Calculated properties

* Fe₂BeSi₂ [I4mm]: DFT-r2SCAN volume 10 Å³ per atom